Relaxed structures from a DFT study of Sn on In's site next to a vacancy of Zn in InGaZnO4 (P2/m)

They can include metastable forms and reference structures, such as a clean host or a free molecule. Learned potentials proposed many of the starting structures, and made any amorphous part.

A periodic cell (Ga24In23O96SnZn23, charge +1), relaxed in HSE06:
167
Lattice="-6.6269 -7.6318 8.5523 -6.6422 7.5823 -8.6074 -3.3892 -9.5682 -8.6349" pbc="T T T"
O -9.937 -1.958 -14.973
Ga -8.337 -2.926 -14.692
O -13.347 -5.771 -12.834
O -6.711 -5.759 -12.789
O -8.339 -2.919 -12.776
O -9.975 -0.084 -12.804
O -9.997 -5.753 -12.682
O -11.625 -2.928 -12.701
O -8.324 2.782 -12.643
In -11.668 -4.821 -11.649
In -8.37 -4.816 -11.618
In -9.982 -1.988 -11.637
In -6.692 -1.954 -11.586
In -8.341 0.877 -11.603
O -11.721 -6.773 -10.72
O -6.706 -3.883 -10.656
O -8.359 -6.741 -10.561
O -8.364 -1.02 -10.611
O -10.021 -3.887 -10.538
Ga -11.601 -1.045 -8.805
Ga -14.993 -6.768 -8.665
Zn -11.69 -6.743 -8.725
Zn -5.042 -6.712 -8.672
Zn -6.683 -3.866 -8.666
Ga -6.727 -9.588 -8.612
O -13.399 -7.79 -8.574
Ga -8.375 -6.721 -8.605
Ga -5 -1.012 -8.565
Ga -6.667 1.864 -8.583
O -8.383 -4.853 -8.461
Ga -10.032 -3.87 -8.491
O -10.079 -1.993 -8.531
Zn -8.358 -1.027 -8.517
O -6.683 3.761 -8.468
O -6.757 -7.708 -8.406
O -11.67 -4.821 -8.357
O -9.981 -7.644 -8.323
O -4.963 -4.779 -8.279
O -6.586 -1.944 -8.319
O -8.277 0.974 -8.33
O -13.376 -9.646 -6.535
O -6.739 -9.619 -6.464
O -14.992 -6.803 -6.527
O -8.394 -6.748 -6.47
O -10.042 -4.016 -6.525
O -8.335 4.693 -6.473
O -9.978 -9.559 -6.399
O -11.633 -6.727 -6.351
O -3.375 -3.88 -6.428
O -5.009 -1.025 -6.429
O -8.144 -0.896 -6.389
O -6.69 1.886 -6.446
O -4.941 -6.678 -6.326
O -13.248 -3.863 -6.29
O -6.603 -3.812 -6.315
O -9.892 1.898 -6.302
O -4.905 4.777 -6.335
Ga -8.355 -10.53 -6.19
Ga -9.996 -7.663 -6.169
Ga -11.62 -4.831 -6.164
Ga -4.993 -4.783 -6.157
Ga -6.648 -1.92 -6.153
Zn -11.676 -10.542 -6.052
Zn -5.025 -10.526 -6.068
Zn -6.686 -7.66 -6.115
Ga -3.332 -7.653 -6.131
Zn -8.344 -4.778 -6.085
Ga -8.274 0.907 -6.149
Zn -4.994 0.923 -6.065
Zn -13.315 -7.721 -6.05
Zn -3.31 -1.94 -6.044
O -11.507 -1.154 -5.953
Zn -6.627 3.799 -6.02
O -10.74 -1.584 -4.796
O -8.369 -10.528 -4.245
O -9.986 -7.69 -4.217
O -11.641 -4.833 -4.186
O -5.013 -4.784 -4.206
O -6.682 -1.926 -4.181
O -8.312 0.916 -4.177
O -10.017 -13.346 -4.121
O -11.651 -10.508 -4.09
O -13.301 -7.694 -4.079
O -6.669 -7.642 -4.129
O -8.317 -4.806 -4.078
O -3.331 -1.926 -4.053
O -4.967 0.946 -4.075
In -6.687 -9.575 -3.181
In -5.009 -6.693 -3.166
In -11.676 -12.423 -3.098
In -8.353 -12.414 -3.103
In -9.989 -9.58 -3.078
In -11.648 -6.763 -3.095
In -8.314 -6.746 -3.084
In -9.995 -3.977 -3.087
In -13.314 -3.889 -3.1
In -6.666 -3.849 -3.102
In -3.357 -3.845 -3.054
In -4.991 -0.972 -3.076
Sn -11.747 -0.931 -3.146
In -8.229 -0.92 -3.071
In -9.969 1.892 -3.118
In -6.625 1.907 -3.065
In -3.338 1.904 -3.053
In -1.739 -0.961 -3.012
O -11.563 -2.783 -2.241
O -11.715 -14.352 -2.108
O -6.721 -11.44 -2.09
O -8.31 -8.657 -2.073
O -5.05 -8.581 -2.052
O -9.993 -5.83 -2.074
O -3.412 -5.765 -2.06
O -5.044 -2.893 -2.076
O -8.425 -2.839 -2.114
O -10.058 -0.18 -2.146
O -6.634 -0.007 -2.053
O -8.362 -14.33 -2.012
O -9.996 -11.483 -1.975
O -11.616 -8.632 -1.962
O -13.264 -5.76 -1.984
O -6.642 -5.768 -1.959
O -1.686 -2.88 -1.93
O -3.341 -0.002 -1.927
Zn -6.673 -11.441 -0.102
Zn -8.262 -8.637 -0.08
Zn -9.964 -5.788 -0.077
Zn -3.344 -5.744 -0.08
Zn -11.615 -2.897 -0.144
Ga -8.355 -2.896 -0.059
Zn -5.005 -2.885 -0.089
Zn -6.639 -0.008 -0.059
Ga -9.987 -11.491 -0.028
Ga -6.663 -5.774 -0.017
Ga -1.685 -2.882 0.017
O -8.377 -1.021 0.046
Ga -9.989 -0.079 -0.022
Zn -0.009 -0.001 -0.008
O -6.754 -3.873 0.104
O -9.958 -15.264 0.231
O -8.373 -12.464 0.156
O -9.99 -9.608 0.175
O -11.686 -6.755 0.183
O -9.932 -3.83 0.178
O -11.575 -0.984 0.206
O -1.723 -0.99 0.182
O -5.052 -6.813 0.297
O -8.25 -6.703 0.302
O -3.297 -3.805 0.308
O -4.937 -0.947 0.311
O -6.484 -9.477 0.445
O -6.665 -5.756 2.139
O -8.359 -2.894 2.092
O -9.876 -5.697 2.23
O -4.931 -2.848 2.245
O -8.196 -8.577 2.282
Zn -8.316 -12.453 2.525
Ga -6.603 -9.586 2.508
Ga -8.267 -6.689 2.455
Zn -4.939 -6.686 2.517
Ga -9.937 -3.827 2.479
Zn -6.651 -3.816 2.533
Ga -3.302 -3.802 2.461
O -8.3 -6.686 4.405
O -6.721 -9.521 4.472
O -5.039 -6.639 4.537
In -6.673 -5.671 5.53
O -6.626 -7.665 6.507

A periodic cell (Ga24In23O96SnZn23, net moment 1 μB), relaxed in HSE06:
167
Lattice="-6.6269 -7.6318 8.5523 -6.6422 7.5823 -8.6074 -3.3892 -9.5682 -8.6349" pbc="T T T"
O -9.954 -1.948 -14.96
Ga -8.347 -2.92 -14.703
O -13.346 -5.777 -12.825
O -6.718 -5.765 -12.797
O -8.349 -2.916 -12.776
O -9.977 -0.08 -12.796
O -10.009 -5.769 -12.674
O -11.632 -2.926 -12.692
O -8.319 2.791 -12.641
In -11.671 -4.825 -11.643
In -8.373 -4.824 -11.632
In -9.982 -1.988 -11.633
In -6.689 -1.946 -11.602
In -8.335 0.883 -11.602
O -11.725 -6.771 -10.705
O -6.705 -3.883 -10.67
O -8.37 -6.755 -10.568
O -8.359 -1.018 -10.614
O -10.019 -3.89 -10.542
Ga -11.605 -1.048 -8.785
Zn -11.692 -6.742 -8.71
Zn -5.043 -6.715 -8.684
Zn -6.677 -3.869 -8.678
Ga -6.735 -9.587 -8.613
Ga -8.378 -6.729 -8.615
Ga -4.998 -1.002 -8.579
Ga -6.665 1.866 -8.579
Ga -8.325 4.704 -8.585
O -13.406 -7.771 -8.533
O -8.38 -4.859 -8.477
Ga -10.028 -3.874 -8.499
O -10.076 -1.996 -8.534
Zn -8.353 -1.028 -8.52
O -6.756 -7.708 -8.412
O -11.671 -4.814 -8.366
O -6.688 3.762 -8.448
O -9.982 -7.66 -8.336
O -4.956 -4.786 -8.293
O -6.58 -1.943 -8.338
O -8.275 0.971 -8.33
O -13.389 -9.627 -6.505
O -6.742 -9.614 -6.467
O -15.008 -6.789 -6.516
O -8.396 -6.75 -6.485
O -10.035 -4.026 -6.537
O -5.005 -1.018 -6.452
O -8.335 4.7 -6.46
O -9.972 -9.549 -6.377
O -11.63 -6.719 -6.363
O -3.381 -3.873 -6.43
O -6.595 -3.819 -6.353
O -8.126 -0.896 -6.393
O -6.688 1.881 -6.449
O -4.947 -6.677 -6.327
O -13.257 -3.854 -6.316
O -9.897 1.901 -6.316
O -4.92 4.779 -6.308
Ga -8.36 -10.52 -6.185
Ga -9.997 -7.661 -6.172
Ga -11.624 -4.819 -6.164
Ga -4.991 -4.785 -6.154
Ga -6.634 -1.928 -6.158
Zn -11.682 -10.533 -6.081
Zn -5.031 -10.52 -6.058
Zn -13.32 -7.706 -6.054
Zn -6.69 -7.656 -6.108
Ga -3.34 -7.65 -6.123
Zn -8.334 -4.779 -6.089
Ga -8.277 0.908 -6.145
Zn -4.993 0.923 -6.063
Zn -3.322 -1.938 -6.036
O -11.578 -1.117 -6.023
Zn -6.63 3.794 -6.013
O -10.746 -1.571 -4.848
O -8.365 -10.521 -4.24
O -9.985 -7.669 -4.22
O -11.651 -4.812 -4.205
O -5.001 -4.789 -4.203
O -6.634 -1.963 -4.205
O -8.329 0.924 -4.189
O -10.01 -13.355 -4.125
O -11.651 -10.502 -4.102
O -13.293 -7.674 -4.078
O -6.669 -7.639 -4.123
O -8.268 -4.811 -4.097
O -4.978 0.934 -4.071
O -3.333 -1.923 -4.049
In -6.691 -9.566 -3.166
In -5.007 -6.694 -3.152
In -9.955 -3.853 -3.182
In -8.316 -1.016 -3.18
In -11.68 -12.425 -3.125
In -8.355 -12.414 -3.107
In -9.994 -9.568 -3.094
In -11.635 -6.722 -3.098
In -8.32 -6.716 -3.081
In -13.307 -3.88 -3.089
In -6.648 -3.855 -3.072
In -3.35 -3.842 -3.051
In -5.013 -0.981 -3.068
Sn -11.715 -0.947 -3.149
In -9.968 1.883 -3.093
In -6.651 1.874 -3.062
In -3.346 1.899 -3.063
In -1.736 -0.962 -3.006
O -11.608 -2.784 -2.194
O -11.718 -14.353 -2.12
O -6.726 -11.438 -2.089
O -8.322 -8.636 -2.081
O -3.404 -5.763 -2.054
O -9.992 -5.741 -2.111
O -5.019 -2.899 -2.056
O -10.084 -0.132 -2.07
O -6.708 -0.058 -2.095
O -8.367 -14.323 -2.004
O -10.001 -11.478 -1.991
O -11.612 -8.611 -1.975
O -5.047 -8.584 -2.041
O -13.269 -5.753 -1.979
O -8.314 -2.905 -1.988
O -6.629 -5.775 -1.942
O -1.688 -2.878 -1.922
O -3.351 -0.005 -1.926
Ga -8.358 -14.344 -0.052
Zn -6.68 -11.437 -0.099
Zn -8.276 -8.624 -0.088
Zn -9.964 -5.76 -0.122
Zn -3.344 -5.741 -0.072
Zn -11.613 -2.895 -0.137
Zn -4.997 -2.883 -0.074
Zn -6.663 -0.022 -0.107
Ga -9.991 -11.488 -0.046
Ga -6.658 -5.781 -0.003
Ga -8.33 -2.904 -0.031
Ga -9.996 -0.069 -0.03
O -8.387 -1.017 0.132
O -9.961 -15.267 0.23
O -8.382 -12.458 0.153
O -9.995 -9.609 0.157
O -11.676 -6.743 0.166
O -6.717 -3.891 0.189
O -1.727 -0.986 0.182
O -5.048 -6.81 0.291
O -8.263 -6.688 0.293
O -9.932 -3.822 0.265
O -3.289 -3.801 0.318
O -11.58 -0.982 0.262
O -4.952 -0.937 0.308
O -6.509 -9.474 0.418
O -8.348 -2.898 2.127
O -6.674 -5.779 2.158
O -8.219 -8.577 2.27
O -9.884 -5.71 2.253
O -4.919 -2.836 2.26
Zn -8.322 -12.442 2.53
Ga -6.627 -9.578 2.504
Ga -8.281 -6.693 2.462
Zn -4.944 -6.682 2.528
Ga -9.941 -3.829 2.452
Zn -6.64 -3.827 2.522
Ga -3.298 -3.8 2.472
O -8.304 -6.695 4.412
O -6.725 -9.522 4.466
O -5.029 -6.639 4.546
In -6.67 -5.681 5.531
O -6.618 -7.673 6.503
Zn -6.634 -7.636 8.535

A periodic cell (Ga24In23O96SnZn23, charge +1, net moment 2 μB), relaxed in HSE06:
167
Lattice="-6.6269 -7.6318 8.5523 -6.6422 7.5823 -8.6074 -3.3892 -9.5682 -8.6349" pbc="T T T"
O -9.992 -1.923 -14.919
O -13.359 -5.822 -12.829
O -10.003 -5.78 -12.83
O -6.695 -5.791 -12.828
O -8.356 -2.905 -12.829
O -10.002 -0.046 -12.799
O -11.66 -2.911 -12.713
O -8.289 2.828 -12.648
In -8.343 -4.817 -11.756
In -11.688 -4.831 -11.749
In -10.003 -1.968 -11.709
In -6.69 -1.957 -11.676
In -8.339 0.901 -11.661
O -11.67 -6.741 -10.747
O -6.721 -3.885 -10.696
O -8.366 -1.026 -10.681
O -8.388 -6.716 -10.624
O -10.012 -3.907 -10.63
Ga -15.001 -6.78 -8.655
Zn -11.669 -6.729 -8.733
Ga -8.384 -6.722 -8.66
Zn -5.044 -6.714 -8.688
Ga -10.024 -3.894 -8.67
Zn -6.696 -3.872 -8.708
Zn -8.342 -1.031 -8.697
Ga -13.369 -9.627 -8.618
Ga -6.739 -9.573 -8.623
Ga -5.034 -1.029 -8.579
Ga -6.693 1.828 -8.586
O -13.369 -7.732 -8.503
O -6.779 -7.69 -8.456
O -10.056 -2.022 -8.454
O -8.417 -4.851 -8.449
O -9.971 -7.643 -8.344
O -11.617 -4.801 -8.342
O -4.988 -4.776 -8.297
O -6.639 -1.941 -8.284
O -8.287 0.895 -8.259
O -6.847 3.654 -8.232
O -6.756 -9.576 -6.479
O -15.014 -6.779 -6.505
O -8.396 -6.732 -6.461
O -10.04 -3.892 -6.452
O -11.668 -1.047 -6.49
O -13.331 -9.595 -6.449
O -9.948 -9.529 -6.379
O -11.597 -6.683 -6.36
O -3.394 -3.891 -6.431
O -5.05 -1.049 -6.422
O -6.697 1.808 -6.369
O -8.364 4.724 -6.387
O -4.972 -6.672 -6.348
O -13.238 -3.841 -6.336
O -6.624 -3.835 -6.32
O -8.271 -0.99 -6.305
O -9.921 1.881 -6.315
O -4.919 4.769 -6.256
Ga -14.963 -10.529 -6.249
Ga -8.345 -10.51 -6.16
Ga -9.986 -7.652 -6.152
Zn -6.626 3.785 -6.179
Zn -11.651 -10.521 -6.065
Zn -5.049 -10.487 -6.084
Zn -13.304 -7.674 -6.077
Zn -6.696 -7.644 -6.065
Ga -3.358 -7.63 -6.137
Ga -11.627 -4.809 -6.135
Ga -5.006 -4.794 -6.135
Zn -9.982 -1.973 -6.073
Ga -6.656 -1.958 -6.126
Ga -8.317 0.892 -6.129
Zn -4.978 0.893 -6.053
Zn -8.345 -4.809 -6.045
Zn -3.335 -1.956 -6.045
O -8.353 -10.519 -4.22
O -9.999 -7.666 -4.205
O -11.638 -4.82 -4.185
O -5.012 -4.798 -4.186
O -13.213 -1.9 -4.204
O -6.667 -1.948 -4.177
O -8.333 0.892 -4.173
O -9.981 -13.402 -4.112
O -11.628 -10.513 -4.086
O -13.288 -7.652 -4.091
O -6.663 -7.636 -4.081
O -8.341 -4.775 -4.052
O -10.021 -1.886 -4.062
O -3.306 -1.927 -4.051
O -11.603 0.792 -4.06
O -4.962 0.918 -4.069
In -11.666 -12.45 -3.136
In -8.356 -12.43 -3.108
In -9.998 -9.574 -3.079
In -6.69 -9.556 -3.094
In -11.644 -6.726 -3.086
In -8.338 -6.704 -3.077
In -5.015 -6.698 -3.067
In -13.276 -3.865 -3.069
In -6.668 -3.853 -3.068
In -3.345 -3.843 -3.063
In -8.306 -1.002 -3.062
In -4.989 -0.993 -3.05
In -1.676 -0.971 -3.051
In -9.959 1.858 -3.075
In -6.636 1.863 -3.104
In -3.318 1.892 -3.064
In -10.003 -3.85 -3.005
Sn -11.627 -1.031 -3.049
O -11.693 -14.372 -2.128
O -6.703 -11.487 -2.115
O -8.356 -8.625 -2.086
O -3.364 -5.748 -2.053
O -5.016 -2.904 -2.061
O -11.672 -2.831 -2.128
O -6.667 -0.034 -2.069
O -8.35 -14.365 -2.008
O -9.998 -11.494 -1.987
O -11.655 -8.622 -1.964
O -5.013 -8.611 -1.972
O -13.296 -5.761 -1.951
O -10.017 -5.781 -2.047
O -6.67 -5.75 -1.952
O -8.324 -2.889 -1.952
O -10.053 -0.092 -1.969
O -1.661 -2.865 -1.921
O -3.313 -0.016 -1.938
Zn -6.68 -11.478 -0.127
Zn -8.329 -8.621 -0.105
Zn -10.003 -5.752 -0.069
Zn -3.341 -5.739 -0.069
Zn -5.001 -2.88 -0.072
Zn -13.264 -0.094 -0.076
Zn -6.646 -0.016 -0.069
Ga -10.005 -11.504 -0.044
Ga -5.021 -8.617 -0.031
Ga -6.68 -5.756 -0.011
Ga -8.332 -2.897 0.001
Ga -1.699 -2.872 0.007
O -8.389 -12.476 0.143
O -9.966 -15.275 0.236
O -10.041 -9.621 0.168
O -11.706 -6.771 0.219
O -5.064 -6.732 0.182
O -6.707 -3.873 0.197
O -8.362 -1.01 0.15
O -1.733 -0.989 0.227
O -6.621 -9.544 0.283
O -8.268 -6.694 0.312
O -3.296 -3.797 0.337
O -4.939 -0.941 0.298
O -9.825 -3.896 0.397
O -11.58 -0.866 0.408
O -6.678 -5.772 2.169
O -8.306 -2.866 2.191
O -8.239 -8.596 2.273
O -9.896 -5.762 2.279
O -4.916 -2.822 2.277
Ga -6.621 -9.546 2.423
Ga -8.271 -6.711 2.445
Ga -9.913 -3.835 2.378
Zn -8.31 -12.426 2.517
Zn -4.985 -6.704 2.524
Zn -6.631 -3.824 2.531
Ga -3.318 -3.812 2.466
O -8.271 -6.712 4.408
In -6.631 -5.736 5.524
O -6.587 -7.703 6.521

A periodic cell (Ga24In23O96SnZn23, charge -1), relaxed in HSE06:
167
Lattice="-6.6269 -7.6318 8.5523 -6.6422 7.5823 -8.6074 -3.3892 -9.5682 -8.6349" pbc="T T T"
O -9.992 -1.936 -14.891
O -13.369 -5.827 -12.818
O -6.647 -5.811 -12.813
O -8.353 -2.862 -12.814
O -10.007 -0.039 -12.79
O -10.039 -5.796 -12.747
O -11.669 -2.909 -12.678
O -8.29 2.833 -12.651
In -8.35 -4.826 -11.862
In -11.67 -4.848 -11.729
In -9.998 -1.971 -11.706
In -6.699 -1.965 -11.682
In -8.336 0.902 -11.661
O -11.705 -6.767 -10.708
O -6.737 -3.898 -10.709
O -8.367 -1.015 -10.67
O -8.365 -6.714 -10.607
O -9.997 -3.891 -10.609
Zn -11.672 -6.738 -8.72
Ga -8.374 -6.725 -8.676
Zn -5.039 -6.724 -8.679
Ga -10.018 -3.891 -8.681
Zn -6.701 -3.874 -8.735
Zn -8.34 -1.019 -8.693
Ga -13.378 -9.64 -8.611
Ga -6.724 -9.587 -8.623
Ga -15.002 -6.791 -8.643
Ga -5.038 -1.009 -8.586
Ga -6.694 1.858 -8.576
Ga -8.321 4.697 -8.587
O -13.376 -7.738 -8.472
O -6.773 -7.7 -8.43
O -8.414 -4.853 -8.411
O -10.058 -2.017 -8.434
O -9.96 -7.644 -8.328
O -11.609 -4.8 -8.331
O -4.993 -4.777 -8.296
O -6.637 -1.945 -8.293
O -8.296 0.902 -8.273
O -6.838 3.663 -8.322
O -6.75 -9.589 -6.468
O -15.021 -6.781 -6.49
O -11.677 -1.037 -6.492
O -13.322 -9.609 -6.442
O -9.942 -9.536 -6.368
O -11.595 -6.686 -6.361
O -8.39 -6.738 -6.439
O -10.045 -3.887 -6.437
O -3.397 -3.885 -6.434
O -13.243 -3.837 -6.353
O -5.053 -1.038 -6.436
O -6.701 1.796 -6.383
O -8.38 4.725 -6.393
Ga -14.962 -10.563 -6.283
O -4.968 -6.674 -6.342
O -6.619 -3.829 -6.318
O -8.27 -0.984 -6.321
O -9.923 1.887 -6.316
Ga -8.341 -10.518 -6.156
Ga -9.983 -7.658 -6.157
Zn -6.602 3.799 -6.208
Zn -11.65 -10.531 -6.064
Zn -5.044 -10.509 -6.058
Zn -13.307 -7.692 -6.084
Zn -6.691 -7.657 -6.068
Ga -3.357 -7.654 -6.13
Ga -11.63 -4.81 -6.132
Zn -8.344 -4.807 -6.065
Ga -5.007 -4.795 -6.138
Zn -9.982 -1.963 -6.084
Ga -6.655 -1.95 -6.137
Zn -3.343 -1.943 -6.05
Ga -8.305 0.906 -6.133
O -4.897 4.773 -6.085
Zn -4.989 0.91 -6.043
O -8.35 -10.525 -4.211
O -10.001 -7.676 -4.21
O -11.652 -4.824 -4.193
O -5.012 -4.795 -4.191
O -13.222 -1.897 -4.215
O -6.668 -1.94 -4.189
O -8.339 0.891 -4.176
O -9.974 -13.408 -4.101
O -11.622 -10.524 -4.082
O -13.288 -7.661 -4.1
O -6.66 -7.642 -4.078
O -8.335 -4.771 -4.068
O -10.012 -1.873 -4.079
O -3.315 -1.916 -4.064
O -11.6 0.795 -4.064
O -4.962 0.918 -4.051
In -11.672 -12.462 -3.132
In -8.351 -12.438 -3.098
In -9.999 -9.58 -3.081
In -6.684 -9.565 -3.079
In -11.651 -6.73 -3.085
In -8.34 -6.704 -3.093
In -5.014 -6.696 -3.066
In -6.67 -3.844 -3.079
In -3.344 -3.832 -3.065
Sn -11.626 -1.034 -3.056
In -8.306 -0.992 -3.064
In -4.994 -0.977 -3.055
In -9.957 1.855 -3.068
In -6.639 1.886 -3.099
In -3.318 1.894 -3.07
In -13.281 -3.869 -3.024
In -10.005 -3.848 -3.022
In -1.679 -0.971 -3.043
O -11.661 -2.831 -2.162
O -11.68 -14.385 -2.11
O -6.706 -11.498 -2.097
O -8.356 -8.627 -2.087
O -10.009 -5.786 -2.079
O -3.37 -5.74 -2.059
O -5.022 -2.893 -2.074
O -6.675 -0.029 -2.071
O -8.355 -14.372 -1.994
O -9.997 -11.5 -1.98
O -11.655 -8.637 -1.974
O -5.013 -8.601 -1.959
O -13.303 -5.786 -1.974
O -6.671 -5.746 -1.962
O -8.319 -2.884 -1.97
O -10.055 -0.093 -1.973
O -1.686 -2.857 -1.943
O -3.315 -0.012 -1.937
Zn -6.678 -11.482 -0.113
Zn -8.332 -8.612 -0.103
Zn -10.004 -5.73 -0.09
Zn -3.337 -5.727 -0.071
Zn -4.998 -2.877 -0.081
Zn -13.248 -0.11 -0.073
Zn -6.645 -0.017 -0.078
Ga -10.008 -11.504 -0.041
Ga -5.023 -8.609 -0.023
Ga -6.684 -5.746 -0.016
Ga -8.339 -2.898 -0.006
O -8.357 -1.008 0.143
O -9.966 -15.282 0.25
O -8.394 -12.482 0.153
O -10.045 -9.618 0.163
O -11.708 -6.765 0.169
O -5.068 -6.722 0.181
O -6.7 -3.868 0.181
O -1.73 -0.993 0.193
O -6.624 -9.541 0.278
O -8.267 -6.687 0.299
O -3.305 -3.793 0.321
O -4.936 -0.939 0.299
O -9.817 -3.884 0.373
O -11.569 -0.877 0.397
O -6.685 -5.768 2.168
O -8.298 -2.87 2.189
O -8.245 -8.585 2.258
O -9.9 -5.755 2.299
Ga -9.933 -3.825 2.334
O -4.92 -2.826 2.285
Ga -6.629 -9.54 2.431
Ga -8.289 -6.694 2.447
Zn -8.313 -12.428 2.524
Zn -4.985 -6.691 2.523
Zn -6.635 -3.822 2.539
Ga -3.308 -3.803 2.472
O -8.264 -6.718 4.411
In -6.63 -5.743 5.531
O -6.582 -7.704 6.51
